First-principles data

## Ti₃AlN₄ [R-3m]
MACE-MPA-0 (machine-learned potential) results
volume: 9.3 Å³ per atom